Simulation summary

(110) surface of silicon with every outermost atom terminated by a single hydrogen atom, etch step (*Si)(*SiH)2SiH + HF(g) + HF(g) → (*Si)(*SiH)2SiF + HF(g) + H2(g) (HF replacing H, with a second HF as the proton's relay), 1.25 nm² surface cell / r²SCAN+rVV10 / d(Si–F) of the new bond in the product: 1.62 Å
methylated a-SiO2 (SiOCH model) with 2.8 Si-CH3 and 1.4 OH per nm², reaction O-H* + Ir(acac)3 → O-Ir(acac)2* + Hacac (Ir(acac)3 = tris(acetylacetonato)iridium) at a full inhibitor layer of (dimethylamino)trimethylsilane (bound by SiMe3(NMe2) + H* → SiC3H9* + C2H7N; 0.7 per nm²), 1.45 nm² supercell / rev-vdW-DF2//r²SCAN+rVV10 (remark: not checked against measurements; one patch of a glass that a learned potential made; the slab may have a lower form) / saddle-point energy relative to the isolated reactants: 1.58 eV / reaction energy from the separated reactants to the adsorbed products: 0.79 eV / overall energy change of reaction from isolated reactants to isolated products: 2.36 eV
Ti(CH3CH(CH3)OH)(CH3CH(CH3)O)(NH) adsorbed on N/Ti-terminated TiN(100) / optB88-vdW//rev-vdW-DF2 (remark: the same calculation in rev-vdW-DF2 missed its lab check; some starts fell apart, so it may be short-lived) / formation energy relative to Ti(s), CH4(g), H2O(g), NH3(g) and H2(g): 0.54 eV
bare iridium(111), reaction MoOCl4 → MoOCl3* + Cl*, A = 1.02 nm², P = 10 Pa / transition-state theory on r²SCAN+rVV10 (remark: this method missed its lab check on sticking probabilities; a lower, reacted state exists; other bonds change too) / log10 of the reverse rate constant in s⁻¹ at 250 °C: 8.8
copper (Cu) [Fm-3m], complex of two aluminum atoms replacing two copper atoms, supercell of 108 sites, pair distance 2.70 Å, ideal sites 2.53 Å apart, 4 shared host neighbours / DFT-r2SCAN (remark: this method missed its lab check on indium's pairs in Cu and Ag) / binding energy E_b (positive values indicate an attractive interaction): -0.176 eV
amorphous HfO2 with 6.7 OH per nm², reaction [C2H5O]* + HfI4 → I* + [C2H5O]HfI3 at a full inhibitor layer of ethanol (bound by EtOH + OH* → C2H5O* + H2O; 5.9 per nm²), 1.19 nm² cell / rev-vdW-DF2//r²SCAN+rVV10 (remark: not checked against measurements; one patch of a glass that a learned potential made; other bonds change too) / overall energy change of reaction from isolated reactants to isolated products: 0.07 eV
Hf(NMe2)4 adsorbed on 4H-SiC(0001), with one H on each top Si atom, adsorbed as the whole molecule, 1.02 per square nanometre / ωB97M-V//r²SCAN+rVV10 (remark: not checked against measurements) / E_ad (negative values indicate attraction to the surface): -0.74 eV
bare Ru(0001), reaction Ru(EtCp)2 → C14H17Ru* + H* (by C-H scission; Ru(EtCp)2 = bis(ethylcyclopentadienyl)ruthenium) at a full inhibitor layer of ethanol (bound by EtOH → C2H5O* + ½ H2; 5.7 per nm²), less one molecule per cell,, 1.57 nm² cell, gas at 10 Pa / transition-state theory on rev-vdW-DF2//r²SCAN+rVV10 (remark: not checked against measurements; an unconfirmed saddle; assumes that the H is carried off; the inhibitors move aside, over an unknown barrier; with estimated vibrations) / log10 of the site-normalised net rate (s⁻¹) at 150 °C, parallel reactions not considered: -5.2 / log10 of the site-normalised net rate (s⁻¹) at 250 °C, parallel reactions not considered: -4.5 / log10 of the site-normalised net rate (s⁻¹) at 350 °C, parallel reactions not considered: -4.0
H3O⁺-mediated Si–N bond hydrolysis in Si(CH3)(OH)2–NHSiH3 (SiCN cluster model) in aqueous solution, 3 additional explicit H₂O, etchant at 1 mol L⁻¹, associative reaction path / ωB97M-V/C-PCM//B3LYP-D4 (remark: this method missed its lab check) / Gibbs free energy of the reactant complex relative to the separated reactants at 25 °C: 14.5 kJ mol⁻¹ / G(TS1) − G(separated reactants) for Si–O formation at 25 °C: 34.6 kJ mol⁻¹ / Gibbs free energy of the intermediate (adduct) relative to the separated reactants at 25 °C: 21.4 kJ mol⁻¹ / Gibbs free energy ΔG at 25 °C of the second transition state, in which the Si–N bond breaks and H is transferred, referenced to infinitely separated reactants: 38.9 kJ mol⁻¹ / free energy of the product complex with respect to the isolated reactants at 25 °C: -41.0 kJ mol⁻¹
interstitial Al in OH-containing a-SiO2 at one OH group per six Si, charge state +1, averaged over the lowest-energy site in each cell / DFT-r2SCAN (remark: this method missed its lab check; the glass is a bond-switching model) / nearest-neighbor distance of Al: 1.60 Å
amorphous In-Ga-Zn-O (In:Ga:Zn = 2:2:1), O atom (bonded to 2 Ga and 1 Zn; 2.74 Å from the defect) at interstitial H (charge -1; as H on metal; nearest metals Ga at 1.7 Å, Zn at 1.8 Å, Zn at 2.7 Å, Ga at 3.0 Å and Ga at 3.1 Å) / LAK on r²SCAN geometries (remark: such values missed their lab check; a learned potential made the glass; usually not the lowest form at this charge) / nuclear quadrupole coupling constant C_Q of ¹⁷O: 4.62 MHz
InGaZnO4 (amorphous, low density, 5.53 g/cm³), O atom (bonded to 2 In and 1 Ga at 1.87 to 2.01 Å), quenched structure 5, no defects / LAK on r²SCAN geometries (remark: such values missed their lab check; a learned potential made the glass) / nuclear quadrupole coupling constant C_Q of ¹⁷O: 4.73 MHz